[PBE+D3(BJ)] MoSTe (P-3m1), +3% (0001) biaxial strain, out-of-plane dimension fixed: mean NN distance = 2.538 Å, minimum first-shell distance around S = 2.447 Å, distance from sulfur to the furthest atom in its first coordination sphere = 2.447 Å
[PBE+D3(BJ)] WMo3S6Se2 (Cm), at 4 GPa (remark: doubtful): effective mass of electrons = 0.49 m_e
[PBE] ordered KTa0.5Nb0.5O3 (P4mm), (001)-plane biaxial strain: +1%: strain energy per atom = 2.785 meV/atom, mean in-plane stress σ_∥ (positive = tensile) = 3.551 GPa
[PBE] ordered GeTe0.25S0.75Se (P3m1) (remark: doubtful: it includes the strain energy of another functional's geometry): enthalpy of formation = -0.1 eV atom⁻¹